| formula | symmetry | case | functional | remark | result |
|---|---|---|---|---|---|
| Si6Ti2W | C222, no. 21 | - | PBEsol | - | density of states within about 0.2 eV of the Fermi level 0.279 states/eV per atom; shear modulus (Hill average) 146.7 GPa; Young's modulus (Hill average) 345.9 GPa; Poisson's ratio (Hill average) 0.179; longitudinal speed of sound in a polycrystal 7.853 km/s; transverse speed of sound in a polycrystal 4.910 km/s |
| HfNSnZr | P-6m2, no. 187 | - | BLYP | - | density of states within about 0.2 eV of the Fermi level 0.418 states/eV per atom |
| Ti3Cu2Al | P4/mmm | - | LDA | - | density of states within about 0.2 eV of the Fermi level 0.974 states/eV per atom |
| As2GaIn4N3 | R3m, no. 160 | - | PBEsol | - | volume 19.0 Å³/atom |
| ScNbAl4 | F-43m | - | PBEsol | - | shear modulus (Hill average) 97.76 GPa; Young's modulus (Hill average) 230.3 GPa; elastic constant C11 257.1 GPa; elastic constant C12 50.34 GPa; elastic constant C44 94.20 GPa; Poisson's ratio (Hill average) 0.178 |
| Ge3N2O3 | Cmcm, no. 63 | - | HSE06 | - | calculated band gap 3.41 eV |
| Ti4N | Pm-3m | - | WC | - | volume 14.0 Å³/atom |
| CrHf2In | P4/mmm, no. 123 | uniaxial strain ∥ [100]: +0.8% | PBEsol | - | volume 18.6 Å³/atom |
| AsBaSb | P2_1/m, no. 11 | - | PBEsol | doubtful | density of states within about 0.2 eV of the Fermi level 0.320 states/eV per atom |
| NiGeF6 | R-3 | - | r²SCAN-L | - | largest spin moment on one atom 1.750 μB |
| Cl3LiPb | Pm, no. 6 | - | TASK | - | hole mass (harmonic mean over directions) 2.999 m_e |
| RbK2InCl4 | P2/m | - | LDA | - | energy of formation -1.81 eV/atom |
| ordered Mg0.5Hg0.5S0.25Se0.75 | P3m1, no. 156 | - | LDA | doubtful: the gap is so narrow that the bands may be crossed or inverted | calculated smallest direct gap 0.063 eV |
| CoMn | Pm-3m, no. 221 | under biaxial strain of +3.6% in the (110) plane | r²SCAN | - | lowest optical phonon at the zone centre (negative if imaginary) 231.5 cm⁻¹ |
| Pb3STe2 | C2/m | - | B1WC | - | calculated band gap 1.08 eV |
| Cu3Rh | Pmm2, no. 25 | - | AM05 | - | energy of formation 0.07 eV/atom |